When the reaction Ru(cymene)(tmm)* → Ru(cyclo[C(CH(CH3)2)CHCHC(CH2)CHCH])(tmm)* + H* on Ru(0001) precovered with 3.8 NH per nm² (1.59 nm² cell, cymene: p-cymene, tmm: trimethylenemethane) is calculated with harmonic transition-state theory on optB88-vdW//rev-vdW-DF2 (remark: the same calculation in rev-vdW-DF2 missed its lab check on clean surfaces' barriers; any barrier to entering the layer is left out; may be too fast, as any rise to the separated fragments isn't counted), the log₁₀ of the reaction probability per gas-surface collision at 300 °C, without blocking by the layer is 0.0.